an interstitial N2 molecule in amorphous InGaZnO4 (mean over sites beside voids) was studied in DFT-r2SCAN (remark: a learned potential made the glass; not checked against measurements; a lower hop is often missed; one hop doesn't show how mobile it is), where its lowest single-hop migration barrier of N2 in charge state 0 equals 1.63 eV.